## Mn_Ni at the Σ7 (321)[-111] STGB in CsCl-type NiAl, 1.09 solute atoms/nm²
DFT-LDA results
Mn solute magnetic moment: 2.75 μ_B

## Mn substituting for Si at the (111) twin boundary in MnP-type NiSi, 0.88 solute atoms per nm²
GGA-PBEsol results
remark: the solute's site lies off the boundary plane
Mn solute magnetic moment: 3.49 μ_B

## Mn_Si at the Σ9 (221)[1-10] STGB in fluorite-type CoSi2, 0.79 solute atoms/nm²
r²SCAN results
remark: the functionals differ on the solute's moment
Mn solute magnetic moment: 2.63 μ_B